Calculated properties

DFT-PBEsol gives orthorhombic Hf2CrN3 in Immm, No. 71 (biaxially strained by +0.75% in the (001) plane) a density of states within about 0.2 eV of the Fermi energy of 0.298 states/eV per atom, a spin polarisation in the vicinity of the Fermi level of -25.87 %, a largest single-site spin moment (m_max) of 2.163 μ_B, a strain energy of 1.815 meV/atom and an avg. in-plane stress (+ = tension) of 3.604 GPa.

rMS-RPBEl gives ZrCuSiP in P4/nmm a density of states within about 0.2 eV of the Fermi energy of 0.163 states/eV per atom.

AM05 predicts that TiVW2N4 in Amm2 has a density of states within about 0.2 eV of the Fermi energy of 0.309 states/eV per atom.

BLYP predicts that tetragonal Rb2WOCl5 in I4mm, No. 107 has a density of states within about 0.2 eV of the Fermi energy of 0.448 states/eV per atom.

DFT (LDA) predicts that trigonal In3NAs2 in P3m1, No. 156 (biaxially strained by -1% in the (10-10) plane) has a density of states within about 0.2 eV of the Fermi energy of 0.125 states/eV per atom, a strain energy of 1.649 meV/atom and an avg. in-plane stress (+ = tension) of -1.162 GPa.

r2SCAN+rVV10+SOC predicts that tetragonal Ti4CN3 in I4/mmm, No. 139 (same cell size and shape as Zr4CN3) has a density of states within about 0.2 eV of the Fermi energy of 0.401 states/eV per atom.

DFT-PBEsol predicts that SrAg2PbS4 in I-42m (-0.75% uniaxial strain along [100]) has a density of states within about 0.2 eV of the Fermi energy of 0.525 states/eV per atom, a strain energy of 0.305 meV/atom and a uniaxial tensile stress (negative in compression) of -0.592 GPa.

DFT-HSE06 predicts that Ca2AgIn in Fm-3m has a density of states within about 0.2 eV of the Fermi energy of 0.514 states/eV per atom, an average v_F of 8.010 10⁵ m/s, a modulus of rigidity (Hill average) of 18.57 GPa, a VRH Young's modulus of 47.55 GPa, a C11 of 46.56 GPa and a C12 of 30.89 GPa.

WC predicts that orthorhombic CoNi3Cu2Sn2 in Fmmm, No. 69 (P = 6 GPa) has a density of states within about 0.2 eV of the Fermi energy of 0.436 states/eV per atom.

vdW-DF3-opt2 predicts that PdNb2Te6 in C2/m has a density of states within about 0.2 eV of the Fermi energy of 0.291 states/eV per atom.

SCAN+rVV10 gives tetragonal Pd3Au in I4/mmm, No. 139 a density of states within about 0.2 eV of the Fermi energy of 1.487 states/eV per atom and an average v_F of 2.529 10⁵ m/s.

DFT-HSE06 gives rhombohedral La4In3Ga in R-3m, No. 166 a density of states within about 0.2 eV of the Fermi energy of 0.357 states/eV per atom.

r2SCAN+rVV10 predicts that TaIrZn in Imm2 (on the lattice of TaIrAu) has a density of states within about 0.2 eV of the Fermi energy of 0.672 states/eV per atom and an average v_F of 3.890 10⁵ m/s.

TM predicts that Ni3AgN in Pm-3m has a density of states within about 0.2 eV of the Fermi energy of 0.910 states/eV per atom, a spin polarisation in the vicinity of the Fermi level of -23.98 % and a largest single-site spin moment (m_max) of 0.240 μ_B.

HSE12 predicts that Nb2Cu in I4/mcm has a density of states within about 0.2 eV of the Fermi energy of 0.494 states/eV per atom.

DFT-PBEsol gives rhombohedral LaNi2Ge in R-3m, No. 166 (remark: doubtful: the average over energy may be far from the value at the Fermi level itself, and can even change the other way) a density of states within about 0.2 eV of the Fermi energy of 0.735 states/eV per atom.

mBEEF gives monoclinic NbV2N in C2/m, No. 12 a density of states within about 0.2 eV of the Fermi energy of 0.562 states/eV per atom and an average v_F of 3.266 10⁵ m/s.

DFT (LDA) gives Sc2Ni2Ge in Immm (+3% biaxial strain in the (010) plane, other dimensions held) a density of states within about 0.2 eV of the Fermi energy of 0.714 states/eV per atom, a strain energy of 24.29 meV/atom and an avg. in-plane stress (+ = tension) of 8.248 GPa.

optB88-vdW predicts that CaCu2Si in R-3m has a density of states within about 0.2 eV of the Fermi energy of 0.316 states/eV per atom and an average v_F of 7.023 10⁵ m/s.

DFT-PBEsol predicts that hexagonal ZrAgIn in P63/mmc, No. 194 has a density of states within about 0.2 eV of the Fermi energy of 0.726 states/eV per atom, a modulus of rigidity (Hill average) of 56.29 GPa, a VRH Young's modulus of 144.4 GPa, a Poisson's ratio (Voigt–Reuss–Hill average) of 0.283, a longitudinal sound velocity v_l (polycrystalline) of 4.601 km s⁻¹ and a polycrystalline shear wave velocity of 2.532 km s⁻¹.

WC predicts that hexagonal Zr3IrAu2Zn3 in P-62m, No. 189 has a density of states within about 0.2 eV of the Fermi energy of 0.657 states/eV per atom.

DFT (LDA) predicts that tetragonal ZrHf2Mo in P4/mmm, No. 123 (same cell size and shape as ZrTi2Mo) has a density of states within about 0.2 eV of the Fermi energy of 1.300 states/eV per atom and an average v_F of 4.386 10⁵ m/s.

TM gives rhombohedral AgCu5 in R32, No. 155 (same cell size and shape as RhCu5) a density of states within about 0.2 eV of the Fermi energy of 0.322 states/eV per atom.

DFT-HSE06 predicts that hexagonal W4Cu3 in P6/mmm, No. 191 (remark: doubtful: the k-mesh, or the interpolation on it, may be too coarse) has a density of states within about 0.2 eV of the Fermi energy of 0.662 states/eV per atom.

DFT (LDA) gives tetragonal TiCuAl2 in P4/mmm, No. 123 a density of states within about 0.2 eV of the Fermi energy of 0.449 states/eV per atom and an average v_F of 4.643 10⁵ m/s.

DFT (LDA) predicts that tetragonal BaRh2P2 in I4/mmm, No. 139 has a density of states within about 0.2 eV of the Fermi energy of 0.709 states/eV per atom.

BEEF-vdW predicts that cubic Mg2PtAg in Fm-3m, No. 225 has a density of states within about 0.2 eV of the Fermi energy of 0.322 states/eV per atom and an average v_F of 10.46 10⁵ m/s.

WC gives rutile-type tungsten(IV) oxide (biaxially strained by -0.5% in the (100) plane) a density of states within about 0.2 eV of the Fermi energy of 0.242 states/eV per atom, a strain energy of 0.709 meV/atom and an avg. in-plane stress (+ = tension) of -1.884 GPa.

r2SCAN+SOC predicts that MgLa2Zn3Al4 in P-4m2 has a density of states within about 0.2 eV of the Fermi energy of 0.293 states/eV per atom.

SG4 predicts that hexagonal ScNiGe in P63mc, No. 186 (same cell size and shape as ScNiSn) has a density of states within about 0.2 eV of the Fermi energy of 0.741 states/eV per atom.

DFT-r2SCAN gives L12 Pt3Cd (biaxially strained by +1.6% in the (001) plane) a density of states within about 0.2 eV of the Fermi energy of 0.888 states/eV per atom, an average v_F of 4.454 10⁵ m/s, a strain energy of 4.277 meV/atom and an avg. in-plane stress (+ = tension) of 2.462 GPa.

BLYP predicts that orthorhombic Sn5Ge4Si in Imm2, No. 44 has a density of states within about 0.2 eV of the Fermi energy of 0.139 states/eV per atom.